Simulation summary

gaseous Hf(NMe2)3(O2CH), name: tris(dimethylamido)(formato)hafnium
functional: ωB97X-D3(BJ)
θ_min(N–Hf–O): 90 deg
widest angle at hafnium between Hf–N and Hf–O bonds: 147 deg
angle between two Hf–O bonds: 57 deg